WF6(a) + BH2(a) → WF5(a) + BH2F(a) on a W(110) surface by RPBE//rev-vdW-DF2 (remark: an adsorbed state has a lower form, perhaps behind a barrier; the path may rise further; only an estimate, as no saddle converged; further bonds break past the saddle) => activation barrier from the separately adsorbed reactants 0.52 eV
reaction Ru(chd)(CO)3* + O* → Ru(CO)3* + cyclo[CH(O)CH2CH2CHCHCH]* on Ru(0001) precovered with 5.0 O per nm², 1.59 nm² cell, chd: 1,3-cyclohexadiene by RPBE//rev-vdW-DF2 (remark: the layer rearranges into a higher form than its reference, and a lower one may exist; only an estimate, as no saddle converged) => activation barrier from the separately adsorbed reactants 3.16 eV
the reaction H2* + F* → HF* + H* on N/Ti-terminated TiN(100) by optB88-vdW//rev-vdW-DF2 (remark: the same calculation in rev-vdW-DF2 missed its lab check; freeing the products takes more than this barrier; DFT didn't follow the whole path; a reactant or product has no intact minimum) => activation barrier from the separately adsorbed reactants 1.54 eV
reaction H2* + Cl* → HCl* + H* on Rh(111) precovered with 6.0 I per nm², 1.01 nm² cell by rev-vdW-DF2 (remark: this method missed its lab check on clean surfaces' barriers; DFT didn't follow the whole path) => activation barrier from the separately adsorbed reactants 1.05 eV, reverse activation barrier from the separately adsorbed products 0.75 eV
surface step NH3* + O* → NH2* + OH* on the (110) face of molybdenum by rev-vdW-DF2 (remark: this method missed its lab check; the barrier may be too low, as DFT didn't follow the whole path; a lower minimum lies just before the saddle) => activation barrier from the separately adsorbed reactants 0.94 eV
reaction Co(iPr-amd)* + O* → Co(CH3CH(CH2)NC(CH3)NCH(CH3)CH3)* + OH* on Co(0001), iPr-amd: N,N'-diisopropylacetamidinate by r²SCAN+rVV10//rev-vdW-DF2 (remark: the same calculation in rev-vdW-DF2 missed its lab check; its magnetic state may differ from rev-vdW-DF2's) => activation barrier from the separately adsorbed reactants 1.24 eV
the reaction MoO2Cl2* + Si* → MoO2Cl* + SiCl* on Si-terminated hexagonal MoSi2(10-11) by RPBE//rev-vdW-DF2 => activation barrier from the separately adsorbed reactants 1.05 eV
reaction H2* + Cl* → HCl* + H* on Si-terminated C49-TiSi2(021) (axes a < c < b) by optB88-vdW//rev-vdW-DF2 (remark: the same calculation in rev-vdW-DF2 missed its lab check) => activation barrier from the separately adsorbed reactants 1.44 eV
the reaction RuCl4* + H* → RuCl3* + HCl* on Ru/Si-terminated CsCl-type RuSi(110) by RPBE//rev-vdW-DF2 (remark: only an estimate, as no saddle converged) => activation barrier from the separately adsorbed reactants 0.76 eV
*SiH4 + *Cl → *SiH3 + *HCl on the mixed Si/Ti-terminated Ti5Si3(0001) surface by optB88-vdW//rev-vdW-DF2 (remark: the same calculation in rev-vdW-DF2 missed its lab check; the program warned about an electronic state) => activation barrier from the separately adsorbed reactants 3.15 eV
reaction Ta(Cp)* + H* → Ta* + CpH* on Al-terminated Al3Ta(110) by optB88-vdW//rev-vdW-DF2 (remark: the same calculation in rev-vdW-DF2 missed its lab check; only an estimate, as no saddle converged) => activation barrier from the separately adsorbed reactants 2.75 eV
conversion of SiF* + H* to HF* + Si* over δ-Ni2Si(100) with Ni termination (b the shortest axis, c the longest) by RPBE//rev-vdW-DF2 => activation barrier from the separately adsorbed reactants 2.05 eV
elementary step Me-amd_ads + NH3_ads → HMe-amd_ads + NH2_ads on the (111) facet of Cu, HMe-amd: N,N'-dimethylacetamidine, Me-amd: N,N'-dimethylacetamidinate by RPBE//rev-vdW-DF2 => activation barrier from the separately adsorbed reactants 0.93 eV
*Al(CH3)3F + *RuF4 → *Al(CH3)2F + *Ru(CH3)F4 on Al-terminated RuAl(100) by rev-vdW-DF2 (remark: this method missed its lab check; the barrier may be too low, as DFT didn't follow the whole path; only an estimate, as no saddle converged) => activation barrier from the separately adsorbed reactants 1.12 eV
*AlH(CH3)2I + *TiI3 → *Al(CH3)2I + *TiHI3 on Al-terminated Al3Ti(110) by optB88-vdW//rev-vdW-DF2 (remark: the same calculation in rev-vdW-DF2 missed its lab check; a bond is so stretched that an adsorbate may be little more than its pieces; the saddle is only one stage's, and another may be higher; the barrier may be far too high, as the path may not begin at the reactant's lowest pose; DFT didn't follow the whole path) => activation barrier from the separately adsorbed reactants 0.37 eV
Cl* + Si2H6* → HCl* + SiH3SiH2* on Si-terminated NiSi2(111) by r²SCAN+rVV10//rev-vdW-DF2 (remark: the same calculation in rev-vdW-DF2 missed its lab check) => activation barrier from the separately adsorbed reactants 1.47 eV
reaction Mo(N(CH3)2)* + H* → Mo* + HN(CH3)2* on Si-terminated Mo5Si3(110) by r²SCAN+rVV10//rev-vdW-DF2 (remark: the same calculation in rev-vdW-DF2 missed its lab check; only an estimate, as no saddle converged) => activation barrier from the separately adsorbed reactants 1.70 eV
Al(CH3)2Cl2(ads) + TiCl3(ads) → Ti(CH3)Cl3(ads) + Al(CH3)Cl2(ads) on Al-terminated γ-TiAl(110) by optB88-vdW//rev-vdW-DF2 (remark: the same calculation in rev-vdW-DF2 missed its lab check; the saddle is only one stage's, and another may be higher; DFT didn't follow the whole path; the saddle is mainly another motion than the bond's breaking) => activation barrier from the separately adsorbed reactants 0.69 eV
AlCl3 + RhCl3 → AlCl4 + RhCl2 reaction with all species adsorbed on Al/Rh-terminated RhAl(110) by r²SCAN+rVV10//rev-vdW-DF2 (remark: the same calculation in rev-vdW-DF2 missed its lab check; close to its periodic image, so may depend on the cell's size; an earlier saddle may be higher; further bonds break past the saddle) => activation barrier from the separately adsorbed reactants 0.19 eV
WO2Cl2* + Si* → WO2Cl* + SiCl* on Si-terminated tetragonal WSi2(112) by optB88-vdW//rev-vdW-DF2 (remark: the same calculation in rev-vdW-DF2 missed its lab check; the surface itself rearranges) => activation barrier from the separately adsorbed reactants 0.77 eV
the reaction NbF5* + SiI3* → NbF4* + SiFI3* on Si-terminated NbSi2(10-12) by optB88-vdW//rev-vdW-DF2 (remark: the same calculation in rev-vdW-DF2 missed its lab check; further bonds break past the saddle) => activation barrier from the separately adsorbed reactants 0.46 eV
the reaction IrCl(CO)3* + H* → Ir(CO)3* + HCl* on Si-terminated IrSi(011) (axes b < a < c) by r²SCAN+rVV10//rev-vdW-DF2 (remark: the same calculation in rev-vdW-DF2 missed its lab check; the barrier may be too low, as DFT didn't follow the whole path; a much lower path may exist) => activation barrier from the separately adsorbed reactants 1.56 eV